The reaction N-TiF3* + NH3 → N-TiF2(NH2)* + HF (co-reactant's ligand exchange; following N-H* + TiF4 → N-TiF3* + HF; the grafted Ti is bonded to one N of the surface) on TiN(111), with a full layer of NH in the places of the next N (A = 0.93 nm² per surface cell) was studied in r²SCAN+rVV10, where its R(H-F) in the transition-state geometry, new bond equals 1.30 Å, its R(Ti-N) in the transition-state geometry, new bond equals 2.08 Å, its TS bond length of the N–H bond that is cleaved equals 1.15 Å, its TS bond length of the Ti–F bond that is cleaved equals 3.01 Å and its lower bound on the imaginary vibrational wavenumber of the transition state equals 161 cm-1.